DFT results

compound, space group, theory, average volume per atom [A^3/atom]
TlAu4Ca5, "P4/mmm, tetragonal", SevenNet-0 (machine-learned potential), 25.3
Ga2B6N5P3, P3m1, r²SCAN, 9.5
BiFe2SbO8, "Immm, orthorhombic", MACE-MPA-0 (machine-learned potential), 12.1
AgBa2LiP2, "P-6m2, hexagonal", r²SCAN, 26.1